DFT results

When hexagonal Nb$_{3}$MoN$_{4}$ (P$\bar{6}$m2) is calculated with r²SCAN, the density of states within about 0.2 eV of the Fermi level is 0.255 states/eV per atom, the shear modulus (Hill average) is 192.4 GPa, the Young's modulus (Hill average) is 485.5 GPa, the elastic constant C11 is 618.8 GPa, the elastic constant C12 is 220.5 GPa and the elastic constant C13 is 181.9 GPa. We ran GGA-PBEsol on hexagonal BeTaSi (P6$_{3}$/mmc) and found that its density of states within about 0.2 eV of the Fermi level is 0.320 states/eV per atom, its shear modulus (Hill average) is 124.8 GPa, its Young's modulus (Hill average) is 307.5 GPa, its elastic constant C11 is 357.0 GPa, its elastic constant C12 is 114.8 GPa and its elastic constant C13 is 115.2 GPa. We ran GGA-PBEsol on beta′-AuZn (pressure: 20 GPa) and found that its density of states within about 0.2 eV of the Fermi level is 0.223 states/eV per atom, its mean Fermi velocity is 14.76 10⁵ m/s, its Drude plasma energy (mean over directions) is 9.877 eV and its resistivity times mean free path, ρλ (mean over directions) is 7.684 10⁻¹⁶ Ω m². When Pt (Fm-3m) at ambient pressure is measured, the plasma energy is 5.1 eV. We ran GGA-PBE on fcc platinum (pressure: 5 GPa) and found that its density of states within about 0.2 eV of the Fermi level is 1.720 states/eV per atom, its mean Fermi velocity is 4.469 10⁵ m/s, its Drude plasma energy (mean over directions) is 9.029 eV and its resistivity times mean free path, ρλ (mean over directions) is 3.434 10⁻¹⁶ Ω m². We ran r²SCAN on fluorite-type niobium dihydride (ε = +2.4% along [001], all other strain components zero) and found that its density of states within about 0.2 eV of the Fermi level is 0.333 states/eV per atom, its mean Fermi velocity is 5.455 10⁵ m/s, its Drude plasma energy (mean over directions) is 5.935 eV, its Drude plasma energy (in the basal plane) is 5.823 eV, its Drude plasma energy (along c) is 6.152 eV and its resistivity times mean free path, ρλ (mean over directions) is 8.279 10⁻¹⁶ Ω m². When hexagonal YZnSn (P6$_{3}$mc) (constrained to the YAuSn lattice) is calculated with PBEsol+SOC, the density of states within about 0.2 eV of the Fermi level is 0.485 states/eV per atom. When AlB2-type zirconium boride ((10$\bar{1}$0) plane strained biaxially by -1%) is calculated with r²SCAN, the density of states within about 0.2 eV of the Fermi level is 0.099 states/eV per atom, the energy relative to the unstrained cell is 3.958 meV/atom and the mean in-plane stress, positive in tension is -6.293 GPa. We ran revPBE on trigonal HfNbSi (P3m1) (constrained to the HfMoSi lattice) and found that its density of states within about 0.2 eV of the Fermi level is 0.573 states/eV per atom and its mean Fermi velocity is 4.790 10⁵ m/s. We ran revPBE on tetragonal MoSiC$_{2}$ (P$\bar{4}$m2) and found that its density of states within about 0.2 eV of the Fermi level is 0.704 states/eV per atom and its mean Fermi velocity is 3.680 10⁵ m/s. When MoAg (P4/nmm) is calculated with GGA-PBEsol, the density of states within about 0.2 eV of the Fermi level is 0.752 states/eV per atom, the mean Fermi velocity is 4.070 10⁵ m/s, the Drude plasma energy (mean over directions) is 5.360 eV, the Drude plasma energy (in the basal plane) is 5.468 eV, the Drude plasma energy (along c) is 5.138 eV and the resistivity times mean free path, ρλ (mean over directions) is 9.267 10⁻¹⁶ Ω m². We ran GGA-PBEsol on trigonal IrNi (P$\bar{3}$m1) and found that its density of states within about 0.2 eV of the Fermi level is 1.542 states/eV per atom, its mean Fermi velocity is 2.749 10⁵ m/s, its spin polarisation near the Fermi level is -3.60 % and its largest spin moment on one atom is 0.046 μB. When B2 ScAg (pressure: 10 GPa) is calculated with PW91, the density of states within about 0.2 eV of the Fermi level is 0.809 states/eV per atom and the mean Fermi velocity is 4.549 10⁵ m/s.